SrMg2F6 in P-31m by DFT-r2SCAN -> net moment 0.00 μB/atom
Nb4Fe4Si7 in No. 139 by DFT-r2SCAN -> net moment 0.00 μB/atom
LiTaSiO5 in No. 14 by DFT-r2SCAN -> density 5.15 g/cm³, energy above competing phases -12 meV/atom, cohesive energy 6.54 eV/atom
Cd2Si2SbP3(001) surface in No. 5 by r2SCAN+rVV10 -> surface energy 0.77 J/m2
Sc4Bi3Te in No. 194 by r2SCAN+rVV10 -> net moment 0.00 μB/atom
Ag7Ga in No. 123 by DFT-r2SCAN -> energy of formation 0.01 eV/atom
HfNi6Si4(20-21) surface in No. 187 by DFT-r2SCAN -> adsorption energy of whole NH3 in r2SCAN -1.50 eV
Cd2Zn2TeSe3 in C2 by DFT-HSE06 -> energy of formation -0.75 eV/atom
HgCd2O3 in No. 166 by the Wannier-Mott model (on r2SCAN's masses and permittivity) (remark: by the Wannier-Mott model) -> calculated binding energy of the exciton that the optical gap counts 0.08 eV
AlTaBr8 in No. 63 by r2SCAN+rVV10 -> energy of formation -1.12 eV/atom
Ga4GeSb2Se in No. 82 by r2SCAN+rVV10 -> volume 25.9 Å³/atom
RbCaSb in No. 129 by DFT-r2SCAN -> shear modulus 10 GPa, Young's modulus 26 GPa
TiAl2 in Cmmm by r2SCAN, from the Fermi surface -> mean plasma frequency 3.54 eV
Cu2HgSnSe2S2 in C2, interstitial Na by the study of a defect (r2SCAN, against HSE06's band edges) -> defect's formation energy in mid-gap, under the growth that favours it 1.09 eV, interstitial's formation energy in mid-gap, from its element -0.76 eV
K3TmV2O8 in P-3m1 by r2SCAN+rVV10 -> energy of formation -2.87 eV/atom
Nb3Tc in No. 123 by RPBE (remark: −1.99 eV on another face) -> adsorption energy of N by RPBE -2.37 eV
cubic ZrO2 in No. 225 by DD-RSH-CAM with spin-orbit coupling -> calculated band gap 5.82 eV; vs experimental value: band gap = 5.8 eV (cubic fluorite, indirect)
InTi3N2 in No. 194 by DFT-r2SCAN -> elongation of the equilibrium shape 1.19, flatness of the equilibrium shape 1, share of the equilibrium shape on its main form of face 40 %, mean surface energy of the equilibrium shape 1.70 J/m², formation energy of a 5 nm particle -1.272 eV per atom, sphericity of the equilibrium shape 0.93
orthorhombic MgGeN2 in Pna21 by r2SCAN+rVV10 -> volume 11.7 Å³/atom
spinel ZnGa2O4 in No. 227 by DFT-r2SCAN -> density 6.18 g/cm³, energy above competing phases -54 meV/atom, cohesive energy 4.66 eV/atom; vs experimental value: density = 6.17 g/cm³ (spinel, single crystal)
Hf2TaAlC2 in No. 194 by DFT-r2SCAN -> density 11.22 g/cm³, energy above competing phases 36 meV/atom, cohesive energy 7.39 eV/atom, states at Fermi level 0.33 per eV per atom
K2Tc3S6 in No. 15 by r2SCAN+rVV10 -> shear modulus 23 GPa, Young's modulus 58 GPa
Mg4Zn11BeS16(110) surface in No. 121 by DFT-r2SCAN -> surface energy 0.57 J/m2
Rb2MgCl4 in No. 139 by r2SCAN+rVV10 -> volume 28.2 Å³/atom